Computed values

RbLiUTe3 (Cmcm) was studied in r2SCAN+rVV10 shifted to the HSE06 gap, where its long-wavelength refractive index equals 2.51, its ε_inf equals 6.28, its refractive index n (λ = 589 nm) equals 3.29, its birefringence Δn at long wavelengths equals 0.263, its birefringence value (Δn) at λ = 589 nm equals 1.302 and its lowest photon energy with direct absorption coefficient α_dir ≥ 1 μm⁻¹ equals 2.01 eV.

Cs₂F₂ITl (No. 123) was studied in r2SCAN+rVV10 shifted to the HSE06 gap, where its long-wavelength refractive index equals 1.83, its ε_inf equals 3.35, its refractive index n (λ = 589 nm) equals 1.90, its birefringence Δn at long wavelengths equals 0.122, its birefringence value (Δn) at λ = 589 nm equals 0.184 and its Abbe's number equals 14.